Q: What does LAK on r2SCAN geometries give for a Zn atom (bonded to 4 O; 3.08 Å from the defect) at an O vacancy with one H 2.5 Å away (charge -1; as H on metal; the missing O was bonded to 1 In and 3 Zn; the metals nearest to the vacant site are Zn at 1.5 Å, Zn at 1.7 Å, In at 2.1 Å, Zn at 2.1 Å and Zn at 3.1 Å) in amorphous In-Zn mixed oxide with a molar In-to-Zn ratio of 1:3 (remark: such values missed their lab check; a learned potential made the glass; it may ionize in a larger cell; metals trap two of the electrons, and in HSE06 such forms are almost never as stable as charge +1)?
A: The ⁶⁷Zn quadrupolar coupling constant C_Q is -16.2 MHz.

Task: estimate the DFT (r2SCAN) result for a Zn atom (bonded to 5 O at 2.03 to 2.28 Å) in amorphous In-Zn mixed oxide with a molar In-to-Zn ratio of 1:5 (quenched structure 5, no defects) (remark: such values missed their lab check; a learned potential made the glass).
Answer: ⁶⁷Zn quadrupolar coupling constant C_Q 17.9 MHz and EFG asymmetry parameter η 0.39

Q: What does DFT (r2SCAN) give for a Zn atom (bonded to 4 O; 2.55 Å from the defect) at interstitial H (charge +1; as a hydroxyl; nearest metals Zn at 2.4 Å, Zn at 2.5 Å, Zn at 2.6 Å, Ga at 2.9 Å and Zn at 3.2 Å) in non-crystalline In–Ga–Zn oxide with [In]:[Ga]:[Zn] = 2:1:3 (remark: such values missed their lab check; a learned potential made the glass; includes a lasting rearrangement of the glass)?
A: The ⁶⁷Zn quadrupolar coupling constant C_Q is 11.3 MHz and the EFG asymmetry parameter η is 0.74.

Q: What does LAK on r2SCAN geometries give for a Zn atom (bonded to 4 O; 3.95 Å from the defect) at interstitial H (charge -1; as a hydroxyl; nearest metals In at 2.6 Å, In at 2.6 Å, Ga at 2.7 Å, Ga at 2.8 Å and Ga at 3.0 Å) in non-crystalline In–Ga–Zn oxide with [In]:[Ga]:[Zn] = 1:2:1 (remark: such values missed their lab check; a learned potential made the glass; metals trap two of the electrons, and in HSE06 such forms are almost never as stable as charge +1; includes a lasting rearrangement of the glass)?
A: The ⁶⁷Zn quadrupolar coupling constant C_Q is 40.5 MHz.

Q: What does DFT (r2SCAN) give for a Zn atom (bonded to 4 O; 2.40 Å from the defect) at interstitial H (charge +1; as a hydroxyl; nearest metals Zn at 2.3 Å, Zn at 2.4 Å, Ga at 2.5 Å, Zn at 2.8 Å and Zn at 3.0 Å) in amorphous Ga-Zn mixed oxide with a molar Ga-to-Zn ratio of 1:2 (remark: such values missed their lab check; a learned potential made the glass; the sign means little, as η is near 1)?
A: The ⁶⁷Zn quadrupolar coupling constant C_Q is -14.0 MHz and the EFG asymmetry parameter η is 0.97.

Task: estimate the HSE06 on r2SCAN geometries result for a Zn atom (bonded to 3 O and 1 H; to 4 O without the defect; 2.00 Å from the defect) at an O vacancy holding two H (charge +2; as one H on metal and a hydroxyl; the missing O was bonded to 2 In and 2 Zn; nearest metals In at 1.9 Å, Zn at 2.1 Å, Zn at 2.2 Å, Ga at 3.1 Å and In at 3.2 Å) in amorphous In-Ga-Zn oxide (In:Ga:Zn = 1:1:4) (remark: such values missed their lab check; a learned potential made the glass).
Answer: ⁶⁷Zn quadrupolar coupling constant C_Q 38.0 MHz

Q: What does LAK on r2SCAN geometries give for a Zn atom (bonded to 4 O; 3.01 Å from the defect) at an O vacancy holding one H (charge -1; as H on metal; the missing O was bonded to 1 Ga and 2 Zn; nearest metals Ga at 1.5 Å, Zn at 1.5 Å, Zn at 1.9 Å, Zn at 3.1 Å and Zn at 3.2 Å) in amorphous Ga-Zn mixed oxide with a molar Ga-to-Zn ratio of 1:5 (remark: such values missed their lab check; a learned potential made the glass; it may ionize in a larger cell; metals trap two of the electrons, and in HSE06 such forms are almost never as stable as charge +1)?
A: The ⁶⁷Zn quadrupolar coupling constant C_Q is 31.4 MHz.

Task: estimate the LAK on r2SCAN geometries result for a Zn atom (bonded to 3 O; to 4 O without the defect; 2.68 Å from the defect) at an O vacancy (charge 0; the missing O was bonded to 1 In and 3 Zn; nearest metals In at 1.8 Å, Zn at 1.9 Å, Zn at 2.1 Å, Zn at 2.7 Å and Zn at 3.7 Å) in non-crystalline In–Ga–Zn oxide with [In]:[Ga]:[Zn] = 5:1:6 (remark: such values missed their lab check; a learned potential made the glass).
Answer: ⁶⁷Zn quadrupolar coupling constant C_Q 55.1 MHz

Q: What does DFT (r2SCAN) give for a Zn atom (bonded to 4 O; to 5 O without the defect; 3.71 Å from the defect) at an O vacancy holding one H (charge +1; as H on metal; the missing O was bonded to 2 In and 2 Zn; nearest metals Zn at 1.9 Å, In at 2.0 Å, Zn at 2.3 Å, In at 2.4 Å and Zn at 3.3 Å) in amorphous In-Zn mixed oxide with a molar In-to-Zn ratio of 1:2 (remark: such values missed their lab check; a learned potential made the glass)?
A: The ⁶⁷Zn quadrupolar coupling constant C_Q is 14.1 MHz and the EFG asymmetry parameter η is 0.39.

Q: What does HSE06 on r2SCAN geometries give for a Zn atom (with a share of the trapped electrons; neighbours O at 1.94, 2.01 and 2.16 Å; nearest metal Ga at 2.53 Å; 1.73 Å from the defect) at an O vacancy with one H 2.5 Å away (charge -1; as H on metal; the missing O was bonded to 1 Ga and 2 Zn; the metals nearest to the vacant site are Ga at 1.6 Å, Zn at 1.7 Å, Zn at 2.2 Å, Ga at 2.9 Å and Ga at 3.3 Å) in amorphous Ga-Zn mixed oxide with a molar Ga-to-Zn ratio of 1:1 (remark: such values missed their lab check; a learned potential made the glass; metals trap two of the electrons; the sign means little, as η is near 1)?
A: The ⁶⁷Zn quadrupolar coupling constant C_Q is 24.0 MHz and the EFG asymmetry parameter η is 0.93.

Q: What does HSE06 on r2SCAN geometries give for a Zn atom (bonded to 4 O at 1.85 to 2.11 Å) in non-crystalline In–Ga–Zn oxide with [In]:[Ga]:[Zn] = 1:3:6 (quenched structure 6, no defects) (remark: such values missed their lab check; a learned potential made the glass; the sign means little, as η is near 1)?
A: The ⁶⁷Zn quadrupolar coupling constant C_Q is -28.5 MHz.

Q: What does DFT (r2SCAN) give for a Zn atom (bonded to 6 O; to 5 O without the defect; 3.63 Å from the defect) at an O vacancy with one H 3.4 Å away (charge -1; as H on metal; the missing O was bonded to 3 In and 1 Zn; the metals nearest to the vacant site are Zn at 1.6 Å, In at 1.9 Å, In at 1.9 Å, In at 2.8 Å and In at 3.4 Å) in amorphous In-Zn mixed oxide with a molar In-to-Zn ratio of 1:1 (remark: such values missed their lab check; a learned potential made the glass; it may ionize in a larger cell; metals trap two of the electrons, and in HSE06 such forms are almost never as stable as charge +1)?
A: The ⁶⁷Zn quadrupolar coupling constant C_Q is 23.7 MHz and the EFG asymmetry parameter η is 0.61.

Task: estimate the DFT (r2SCAN) result for a Zn atom (neighbours O at 1.94, 1.97, 2.05 and 2.49 Å; H at 1.73 Å; nearest metal Ga at 2.87 Å; 1.73 Å from the defect) at an O vacancy holding two H (charge 0; as two H on metals; the missing O was bonded to 2 In and 1 Ga; nearest metals In at 1.8 Å, Ga at 2.0 Å, In at 2.9 Å, Zn at 3.1 Å and In at 3.3 Å) in non-crystalline In–Ga–Zn oxide with [In]:[Ga]:[Zn] = 3:1:1 (remark: such values missed their lab check; a learned potential made the glass; includes a lasting rearrangement of the glass).
Answer: ⁶⁷Zn quadrupolar coupling constant C_Q 11.1 MHz and EFG asymmetry parameter η 0.40

Q: What does DFT (r2SCAN) give for a Zn atom (with a share of the trapped electrons; neighbours O at 2.01, 2.09 and 2.11 Å; nearest metal Ga at 2.65 Å; 1.59 Å from the defect) at an O vacancy (charge 0; the missing O was bonded to 1 In, 1 Ga and 1 Zn; nearest metals Zn at 1.6 Å, Ga at 1.6 Å, In at 2.2 Å, Ga at 3.2 Å and Ga at 3.7 Å) in non-crystalline In–Ga–Zn oxide with [In]:[Ga]:[Zn] = 3:2:1 (remark: such values missed their lab check; a learned potential made the glass)?
A: The ⁶⁷Zn quadrupolar coupling constant C_Q is -18.9 MHz and the EFG asymmetry parameter η is 0.80.

Task: estimate the DFT (r2SCAN) result for a Zn atom (bonded to 4 O; 3.65 Å from the defect) at an O vacancy holding one H (charge +1; as H on metal; the missing O was bonded to 2 Ga and 1 Zn; nearest metals Ga at 1.9 Å, Ga at 1.9 Å, Zn at 2.3 Å, Zn at 3.6 Å and Zn at 3.7 Å) in non-crystalline In–Ga–Zn oxide with [In]:[Ga]:[Zn] = 1:4:1 (remark: such values missed their lab check; a learned potential made the glass).
Answer: ⁶⁷Zn quadrupolar coupling constant C_Q 41.1 MHz and EFG asymmetry parameter η 0.53

Task: estimate the DFT (r2SCAN) result for a Zn atom (bonded to 4 O at 1.89 to 2.15 Å) in amorphous In-Zn mixed oxide with a molar In-to-Zn ratio of 5:1 (quenched structure 5, no defects) (remark: such values missed their lab check; a learned potential made the glass).
Answer: ⁶⁷Zn quadrupolar coupling constant C_Q 23.6 MHz and EFG asymmetry parameter η 0.50

Q: What does HSE06 on r2SCAN geometries give for a Zn atom (bonded to 5 O; 3.70 Å from the defect) at an O vacancy with one H 2.1 Å away (charge -1; as H on metal; the missing O was bonded to 2 In and 1 Ga; the metals nearest to the vacant site are Ga at 1.5 Å, In at 1.7 Å, In at 2.3 Å, Ga at 3.8 Å and In at 3.9 Å) in amorphous In-Ga-Zn oxide (In:Ga:Zn = 2:1:1) (remark: such values missed their lab check; a learned potential made the glass; metals trap two of the electrons, and in HSE06 such forms are almost never as stable as charge +1)?
A: The ⁶⁷Zn quadrupolar coupling constant C_Q is -11.0 MHz.

Q: What does HSE06 on r2SCAN geometries give for a Zn atom (bonded to 3 O; to 4 O without the defect; 2.68 Å from the defect) at an O vacancy (charge 0; the missing O was bonded to 1 In, 1 Ga and 2 Zn; nearest metals Ga at 1.6 Å, In at 1.6 Å, Zn at 2.7 Å, Zn at 2.9 Å and Ga at 3.1 Å) in non-crystalline In–Ga–Zn oxide with [In]:[Ga]:[Zn] = 1:1:2 (remark: such values missed their lab check; a learned potential made the glass)?
A: The ⁶⁷Zn quadrupolar coupling constant C_Q is 55.6 MHz.

Task: estimate the HSE06 on r2SCAN geometries result for a Zn atom (bonded to 4 O at 1.86 to 2.08 Å) in non-crystalline In–Ga–Zn oxide with [In]:[Ga]:[Zn] = 2:3:1 (quenched structure 3, no defects) (remark: such values missed their lab check; a learned potential made the glass; the sign means little, as η is near 1).
Answer: ⁶⁷Zn quadrupolar coupling constant C_Q -24.3 MHz

Q: What does DFT (r2SCAN) give for a Zn atom (bonded to 5 O; to 4 O without the defect; 2.62 Å from the defect) (the higher in coupling of 2 such) at interstitial H (charge +1; as a hydroxyl; nearest metals Ga at 2.3 Å, Zn at 2.6 Å, Zn at 2.6 Å, Ga at 3.0 Å and Zn at 3.3 Å) in amorphous Ga-Zn mixed oxide with a molar Ga-to-Zn ratio of 2:1 (remark: such values missed their lab check; a learned potential made the glass)?
A: The ⁶⁷Zn quadrupolar coupling constant C_Q is 33.6 MHz and the EFG asymmetry parameter η is 0.67.